DFT results

[DFT-HSE06] an O vacancy near the interface of monoclinic ZrO2(001) on amorphous SiO2, 5.9 Å into the monoclinic ZrO2 from interface 2, at a site bonded to 3 Zr (remark: one site in one model; this method missed its lab check): vertical level above the valence band of monoclinic ZrO2, charge +2 to +1 = 4.91 eV, structural relaxation energy after vertical charging, q = +2 to q = +1 = 1.14 eV, vertical level above the valence band of monoclinic ZrO2, charge +1 to +2 = 2.53 eV, structural relaxation energy after vertical charging, q = +1 to q = +2 = 1.24 eV, ΔQ (+2/+1) = 2.9 amu^½ Å